Calculated properties

## GaIn₃Te₂Se₂ in Cm, no. 8
PBE+D3(BJ) results
remark: doubtful: the gap is so narrow that the bands may be inverted
electron effective mass: 0.08 mₑ

## Zn₄Te₃S in Cm, no. 8, under uniaxial strain of +2% in the [010] direction
GGA-PBEsol results
electron effective mass: 0.12 mₑ

## gamma-HMnO2 in P21/c, +1.5% shear strain between [100] and [010]
r²SCAN results
electron effective mass: 1.55 mₑ

## alpha-NaAlO2 in R-3m, +1.2% biaxial strain in the (0001) plane
GGA-PBEsol results
electron effective mass: 0.37 mₑ

## TlAsF₆ (thallium hexafluoroarsenate) in R3̄, no. 148
GGA-PBE results
electron effective mass: 0.93 mₑ

## HfSn3O8 in Pmmm
GGA-PBE results
electron effective mass: 0.19 mₑ

## LaLuTa2O8 in C2
GGA-PBE results
electron effective mass: 1.39 mₑ

## Ta₂HfCaO₈ in P2, no. 3, under uniaxial strain of -2.4% in the [001] direction
GGA-PBE results
remark: doubtful
electron effective mass: 1.62 mₑ

## SnSiGeO₆ in P2, no. 3
TPSS results
electron effective mass: 0.51 mₑ

## MgTiO₃ (magnesium titanate) in C2/c, no. 15
LDA+U results
remark: doubtful
electron effective mass: 3.01 mₑ

## ScYN₂ in P4/mmm, no. 123
r²SCAN results
remark: doubtful
electron effective mass: 0.23 mₑ

## demicheleite-(I) (bismuth sulfoiodide) in Pnma, no. 62, under uniaxial strain of -3% in the [100] direction
rev-vdW-DF2 results
electron effective mass: 0.33 mₑ

## bayerite H3AlO3 in P21/c, -2% biaxial strain in the (100) plane
PBE+D3(BJ) results
electron effective mass: 0.43 mₑ

## NaBiS₂ (sodium bismuth sulfide) in I4₁/amd, no. 141
GGA-PBEsol results
electron effective mass: 0.14 mₑ

## TaLaBa₂O₆ in C2/m, no. 12
GGA-PBE results
remark: doubtful
electron effective mass: 0.80 mₑ

## BaSnHf2O6 in P4/mmm, at 5 GPa
GLLB-SC results
electron effective mass: 0.79 mₑ